Simulation summary

We ran HSE06 hybrid DFT on distorted infinite-layer CaFeO2 and found that its calculated Eg (direct) is 2.48 eV.
We ran r2SCAN meta-GGA on SrMg6Si2 (112) [P4/mmm] and found that its r2SCAN molecular adsorption energy of H2 is -0.10 eV.
When AgCuS (130) [Cmcm] is calculated with RPBE, the O adsorption energy (RPBE) is 2.26 eV, the CO adsorption energy (RPBE) is -0.45 eV and the RPBE adsorption energy of O relative to that of CO is 2.71 eV.
When CdSbO3 [R3] is calculated with r2SCAN+rVV10, the shear modulus G is 27 GPa and the E is 76 GPa.
When Ti3Zn3N [Fd-3m] is calculated with r2SCAN meta-GGA, the ΔEf is -0.8 eV per atom.
When the (310) surface of Mn2Ga2Ge [C2/m] is calculated with r2SCAN meta-GGA, the surface energy γ is 1.0 J/m2.
We ran r2SCAN meta-GGA on Ni2Pd (116) [I41/amd] and found that its work function is 4.7 eV.
We ran r2SCAN meta-GGA on WFe15P64 [P1] and found that its mean atomic volume is 14 Å³ per atom.